Computed values

r2SCAN+D3(BJ) gives CsCl-type CsBr (#221) (under 4 GPa) a hole mass (harmonic mean over directions) of 0.911 m_e.
DFT-PBEsol gives K4HF3 (#221) a hole mass (harmonic mean over directions) of 1.172 m_e, a shear modulus (Hill average) of 16.66 GPa, a Young's modulus (Hill average) of 41.92 GPa, a highest zone-centre vibration of the computed cell of 665.2 cm⁻¹, an energy of mixing from KF and KH in the Fm-3m structure of 4.216 meV/atom and a Poisson's ratio (Hill average) of 0.258.
DFT-PBEsol predicts that GaIn2N3 (#164) (lattice parameters set to Sc2GaN3 values) (remark: doubtful) has a hole mass (harmonic mean over directions) of 0.582 m_e.
WC predicts that ZnO (F-43m) (+2% biaxial strain in the (001) plane) has a hole mass (harmonic mean over directions) of 0.297 m_e, an energy relative to the unstrained cell of 2.722 meV/atom and a mean in-plane stress, positive in tension of 1.833 GPa. Experimentally, unstrained ZnO (wurtzite, P63mc) has a hole mass of 0.59 m_e.
DFT-PBEsol gives TiSiC2 (#160) a hole mass (harmonic mean over directions) of 1.373 m_e.
SCAN predicts that GaP (+1.2% (001) biaxial strain) has a hole mass (harmonic mean over directions) of 0.209 m_e, an energy relative to the unstrained cell of 3.786 meV/atom and a mean in-plane stress, positive in tension of 2.111 GPa. Measurements on unstrained GaP (F-43m) find a hole mass of 0.5 m_e (298 K).
AM05 gives Cd2SSe (P-4m2) a hole mass (harmonic mean over directions) of 0.216 m_e.
DFT (LDA) gives rutile SnO2 (#136) (ε_biax = -2.4% in the (001) plane, all other strains zero) a hole mass (harmonic mean over directions) of 1.384 m_e, an energy relative to the unstrained cell of 18.52 meV/atom and a mean in-plane stress, positive in tension of -11.24 GPa.
DFT-PBEsol predicts that ZnMgTe2 (#115) has a hole mass (harmonic mean over directions) of 0.280 m_e.
revTPSS predicts that Al2GaN3 (#139) ([100] axis strained uniaxially by +1%) has a hole mass (harmonic mean over directions) of 0.712 m_e, an energy relative to the unstrained cell of 1.197 meV/atom and a uniaxial stress, positive in tension of 4.643 GPa.
DFT (LDA) predicts that NaPCO (#160) has a hole mass (harmonic mean over directions) of 1.096 m_e.
PBE+D3 gives HgNa2O2 (#139) (-1.5% (001) biaxial strain) (remark: doubtful) a hole mass (harmonic mean over directions) of 1.887 m_e.
DFT-r2SCAN gives Al2ScN3 (#119) (remark: doubtful) a hole mass (harmonic mean over directions) of 1.760 m_e.
DFT-PBEsol gives NaCl (under 6 GPa) a hole mass (harmonic mean over directions) of 1.085 m_e.
DFT (LDA) predicts that GeC (#166) ([0001] axis strained uniaxially by +2.4%) (remark: doubtful: the gap is so narrow that the bands may be inverted) has a hole mass (harmonic mean over directions) of 0.304 m_e.
SCAN predicts that KI (#221) has a hole mass (harmonic mean over directions) of 0.829 m_e.
DFT-r2SCAN predicts that BN (#216) (under 6 GPa) has a hole mass (harmonic mean over directions) of 0.502 m_e.
DFT-r2SCAN predicts that cubic antiperovskite Ca3NSb (-2% (111) biaxial strain) has a hole mass (harmonic mean over directions) of 0.201 m_e, an energy relative to the unstrained cell of 8.676 meV/atom and a mean in-plane stress, positive in tension of -3.165 GPa.
DFT-PBEsol predicts that rock-salt BaS (-2% (001) biaxial strain) has a hole mass (harmonic mean over directions) of 0.505 m_e, a shear modulus (Hill average) of 27.82 GPa, a Young's modulus (Hill average) of 71.19 GPa, an energy relative to the unstrained cell of 10.86 meV/atom and a mean in-plane stress, positive in tension of -2.701 GPa.
DFT-r2SCAN gives GaAs a hole mass (harmonic mean over directions) of 0.116 m_e. Experimentally, it has a hole mass of 0.5 m_e (averaged).
DFT-PBEsol predicts that CaF2 (#225) (ε_biax = -1.5% in the (001) plane, all other strains zero) has a hole mass (harmonic mean over directions) of 1.833 m_e, an energy relative to the unstrained cell of 5.137 meV/atom and a mean in-plane stress, positive in tension of -3.441 GPa.
DFT-PBEsol gives InScN2 (#129) (2/2 SL) a hole mass (harmonic mean over directions) of 0.500 m_e, a shear modulus (Hill average) of 122.1 GPa, a Young's modulus (Hill average) of 302.8 GPa, a Poisson's ratio (Hill average) of 0.240, a longitudinal speed of sound in a polycrystal of 7.373 km/s and a transverse speed of sound in a polycrystal of 4.312 km/s.
DFT-r2SCAN gives Zn2CaP2 (#164) (-3% axial strain along [0001] at fixed cross-section) a hole mass (harmonic mean over directions) of 0.270 m_e, an energy relative to the unstrained cell of 7.230 meV/atom and a uniaxial stress, positive in tension of -4.319 GPa.
DFT-PBEsol predicts that MgZnSSe (Pmm2) (+1.6% biaxial strain in the (010) plane) has a hole mass (harmonic mean over directions) of 0.386 m_e, a shear modulus (Hill average) of 22.01 GPa, a Young's modulus (Hill average) of 58.46 GPa, an energy relative to the unstrained cell of 3.119 meV/atom and a mean in-plane stress, positive in tension of 1.606 GPa.
DFT (LDA) gives Zn2MgTe3 (#156) a hole mass (harmonic mean over directions) of 0.227 m_e.
DFT-PBEsol gives beta-SrCN2 (#166) a hole mass (harmonic mean over directions) of 0.859 m_e.
DFT-r2SCAN gives Ba2NCl (#166) a hole mass (harmonic mean over directions) of 1.807 m_e.
DFT-PBEsol predicts that ZnMgSe2 (#166) (+2.25% shear, axes [11-20] and [0001]) (remark: doubtful: the gap is so narrow that the bands may be inverted) has a hole mass (harmonic mean over directions) of 0.533 m_e.
AM05 predicts that ScBr3 (#221) (remark: doubtful) has a hole mass (harmonic mean over directions) of 1.291 m_e.
revPBE+D3(BJ) gives Ga2AlAs3 (I-4m2) a hole mass (harmonic mean over directions) of 0.136 m_e.
DFT-PBEsol predicts that MgHgSe2 (P3m1) (remark: doubtful: the gap is so narrow that the bands may be inverted) has a hole mass (harmonic mean over directions) of 0.116 m_e.
LAK predicts that rock-salt SrS (Fm-3m) (+1% uniaxial strain along [001], other dimensions held) has a hole mass (harmonic mean over directions) of 0.610 m_e, an energy relative to the unstrained cell of 0.803 meV/atom and a uniaxial stress, positive in tension of 1.149 GPa.